Computed values

A Zn atom (bonded to 5 O; to 4 O without the defect; 2.54 Å from the defect) at interstitial H (charge -1; as a hydroxyl; nearest metals Zn at 2.5 Å, Zn at 2.5 Å, Ga at 2.7 Å, In at 2.9 Å and Ga at 3.0 Å) in InGaZnO$_{4}$ with an amorphous structure was studied in DFT (r2SCAN) (remark: such values missed their lab check; a learned potential made the glass; it may ionize in a larger cell; metals trap two of the electrons, and in HSE06 such forms are almost never as stable as charge +1), where its ⁶⁷Zn C_Q equals -24.1 MHz and its electric field gradient asymmetry parameter equals 0.67.